Simulation summary

PBEsol+U+SOC predicts that Ca2NiN2 [I4/mmm] has a magnetic moment per atom of 0.0 Bohr magnetons per atom.

DFT (r2SCAN) predicts that Ni6CrSi [P4/mmm] has a magnetic moment per atom of 0.3 Bohr magnetons per atom.

r2SCAN+rVV10 predicts that VSnS2Se2 [P-6m2] has a magnetic moment per atom of 0.2 Bohr magnetons per atom.

hybrid DFT (HSE06) predicts that CrCuSr2O3S [Pmmn] (spins 90° spiral) has a magnetic moment per atom of 0.0 Bohr magnetons per atom.

DFT-PBEsol predicts that Al5PdMn4 [P4/mmm] has a magnetic moment per atom of 0.9 Bohr magnetons per atom.

r2SCAN+SOC predicts that Fe3Al [I4/mmm] has a magnetic moment per atom of 1.7 Bohr magnetons per atom. As measured, Fe3Al (Fm-3m) has a saturation moment per atom of 1.3 μB.

DFT (r2SCAN) predicts that NiBa2P2 [I4/mmm] (at 3 GPa) has a magnetic moment per atom of 0.4 Bohr magnetons per atom.

r2SCAN+rVV10 gives Ni7MnAg2Ca2 [Pm] a magnetic moment per atom of 0.6 Bohr magnetons per atom.